Simulation summary

We ran hybrid DFT (HSE06) on brucite magnesium hydroxide (P3̄m1, trigonal) and found that its calculated direct band gap is 6.22 eV.
When Ti₅Si₃O (P6₃/mcm, hexagonal) is calculated with DFT (r2SCAN), the ρ(300 K) for 8 nm × 8 nm wire from r2SCAN is 35.1 μΩ cm.